Simulation summary

wurtzite GaN alloyed with Sc at 16.7% of the cation sites, (0001) film at -3% biaxial strain, one quasi-random Ga40Sc8N48 cell by GGA-PBEsol (remark: not checked against measurements) -> piezoelectrically stiffened longitudinal sound velocity along the c axis 7.92 km/s
wurtzite Zn0.67Mg0.33O alloyed with Sr at 8.33% of the cation sites, stress-free, one quasi-random Zn28Mg16Sr4O48 cell by GGA-PBEsol (remark: not checked against measurements) -> piezoelectrically stiffened longitudinal sound velocity along the c axis 6.31 km/s
magnesium- and tungsten-codoped wurtzite AlN, with 12.5% and 4.17% of cation sites occupied, respectively, stress-free, one quasi-random Al40Mg6W2N48 cell by HSE06 -> piezoelectrically stiffened longitudinal sound velocity along the c axis 9.47 km/s
wurtzite ZnO with substitutional Li on 8.33% of cations, charge-compensated by O vacancies on 4.17% of the O sublattice, stress-free, one quasi-random Zn44Li4O46 cell by r2SCAN+rVV10 (remark: not checked against measurements) -> piezoelectrically stiffened longitudinal sound velocity along the c axis 6.21 km/s
wurtzite Al0.67Sc0.33N alloyed with B at 16.7% of the cation sites, (0001) film at -3% biaxial strain, one quasi-random Al24Sc16B8N48 cell by GGA-PBEsol (remark: not checked against measurements) -> piezoelectrically stiffened longitudinal sound velocity along the c axis 8.63 km/s
wurtzite GaN alloyed with In at 25% of the cation sites, stress-free, one quasi-random Ga36In12N48 cell by LDA (remark: not checked against measurements) -> piezoelectrically stiffened longitudinal sound velocity along the c axis 7.38 km/s
wurtzite Zn0.67Mg0.33O alloyed with Sr at 4.17% of the cation sites, stress-free, one quasi-random Zn30Mg16Sr2O48 cell by GGA-PBEsol (remark: not checked against measurements) -> piezoelectrically stiffened longitudinal sound velocity along the c axis 6.48 km/s
zinc- and titanium-codoped wurtzite AlN, with 16.7% and 16.7% of cation sites occupied, respectively, (0001) film at -3% biaxial strain, one quasi-random Al32Zn8Ti8N48 cell by r²SCAN (remark: not checked against measurements) -> piezoelectrically stiffened longitudinal sound velocity along the c axis 9.83 km/s
wurtzite ZnO alloyed with Mg at 50% of the cation sites, (0001) film at -1% biaxial strain, one quasi-random Zn24Mg24O48 cell by r2SCAN+rVV10 (remark: not checked against measurements) -> piezoelectrically stiffened longitudinal sound velocity along the c axis 7.34 km/s
wz-GaN with Sc on 25% of all cation sites, added plane by plane to adjacent (0001) layers, stress-free, Ga36Sc12N48 cell by HSE06 (remark: not checked against measurements) -> piezoelectrically stiffened longitudinal sound velocity along the c axis 7.87 km/s
wurtzite GaN with Ca on 8.33% of the cation sites and Zr on 8.33% of the cation sites, (0001) film at 0% biaxial strain, one quasi-random Ga40Ca4Zr4N48 cell by r²SCAN (remark: not checked against measurements) -> piezoelectrically stiffened longitudinal sound velocity along the c axis 7.32 km/s
wurtzite AlN alloyed with Sc at 33.3% of the cation sites, (0001) film at -1% biaxial strain, one quasi-random Al32Sc16N48 cell by LDA (remark: not checked against measurements) -> piezoelectrically stiffened longitudinal sound velocity along the c axis 8.74 km/s
magnesium- and silicon-codoped wurtzite AlN, with 8.33% and 8.33% of cation sites occupied, respectively, (0001) film at 0% biaxial strain, one quasi-random Al40Mg4Si4N48 cell by r²SCAN (remark: not checked against measurements) -> piezoelectrically stiffened longitudinal sound velocity along the c axis 10.93 km/s
wurtzite AlN with Zn on 16.7% of the cation sites and Zr on 16.7% of the cation sites, (0001) film at +3% biaxial strain, one quasi-random Al32Zn8Zr8N48 cell by LDA (remark: not checked against measurements) -> piezoelectrically stiffened longitudinal sound velocity along the c axis 7.89 km/s
boron- and lutetium-codoped wurtzite AlN, with 4.17% and 4.17% of cation sites occupied, respectively, stress-free, one quasi-random Al44B2Lu2N48 cell by r²SCAN -> piezoelectrically stiffened longitudinal sound velocity along the c axis 10.31 km/s
beryllium- and tin-codoped wurtzite GaN, with 8.33% and 8.33% of cation sites occupied, respectively, stress-free, one quasi-random Ga40Be4Sn4N48 cell by HSE06 (remark: not checked against measurements) -> piezoelectrically stiffened longitudinal sound velocity along the c axis 7.95 km/s